Crystal & Symmetry & Case & Functional & Remark & Result \\
\hline
(1 1 0)-oriented alpha-magnesium hydride surface & - & terminated by H over Mg2H2 & DFT-r2SCAN & - & E − E_VBM of occupied surface states 0.62 eV; direction-averaged surface stress (tensile positive) 0.5 N/m \\
TaVO5 & P21/c & O vacancy, site 4e at 0.01 0.52 0.26 & r2SCAN with HSE06 band edges & further charges may be stable & PL FWHM (300 K, hole capture, initial charge +1) 0.76 eV \\